First-principles data

We ran r²SCAN on Re3Cr/a-Al2O3 (remark: a learned potential made the glass) and found that its vacuum work function of the electrode cleaved from the insulator is 4.34 eV and its W_sep (unrelaxed) is 2.54 J m⁻². We ran r²SCAN on CdCo/a-ZrO2 (remark: a learned potential made the glass) and found that its vacuum work function of the electrode cleaved from the insulator is 3.87 eV and its W_sep (unrelaxed) is 0.483 J m⁻². When In/a-Al2O3 is calculated with r²SCAN (remark: a learned potential made the glass), the vacuum work function of the electrode cleaved from the insulator is 3.88 eV and the W_sep (unrelaxed) is 0.400 J m⁻². When Fe3Ca/a-HfO2 is calculated with r²SCAN (remark: a learned potential made the glass), the vacuum work function of the electrode cleaved from the insulator is 2.86 eV and the W_sep (unrelaxed) is 2.60 J m⁻².